- Al₃RuCe₂ in P6₃/mmc, no. 194: DFT-r2SCAN maximum local magnetic moment 0.83 μB, absolute spin polarisation at the Fermi level 69 %
- Ni₂NaKF₆ in Fm3̄m, no. 225: DFT-PBE maximum local magnetic moment 1.55 μB, saturation magnetization 0.00 T, E(lowest non-FM order) − E(FM) -199 meV per magnetic atom
- Ag₂RuO₆As in P1̄, no. 2: DFT-r2SCAN maximum local magnetic moment 1.15 μB, saturation magnetization 0.00 T, E(lowest non-FM order) − E(FM) -77 meV per magnetic atom
- OsV in Pm3̄m, no. 221: DFT-r2SCAN maximum local magnetic moment 0.82 μB, saturation magnetization 0.31 T, absolute spin polarisation at the Fermi level 65 %, E(lowest non-FM order) − E(FM) 41 meV per magnetic atom
- MnAuGe in F-43m: DFT-r2SCAN maximum local magnetic moment 4.15 μB, saturation magnetization 0.85 T, absolute spin polarisation at the Fermi level 35 %, E(lowest non-FM order) − E(FM) 125 meV per magnetic atom
- NiSrN in Pnma, no. 62: r2SCAN+rVV10 maximum local magnetic moment 0.48 μB, saturation magnetization 0.00 T, E(lowest non-FM order) − E(FM) -8 meV per magnetic atom
- Fe5Si2P in Cmcm: DFT-r2SCAN maximum local magnetic moment 2.27 μB, saturation magnetization 0.00 T, absolute spin polarisation at the Fermi level 0.0 %, E(lowest non-FM order) − E(FM) -6 meV per magnetic atom
- Ti4Mn3Fe5 in P-3m1: DFT-r2SCAN maximum local magnetic moment 3.48 μB, saturation magnetization 0.57 T, absolute spin polarisation at the Fermi level 10 %, E(lowest non-FM order) − E(FM) -49 meV per magnetic atom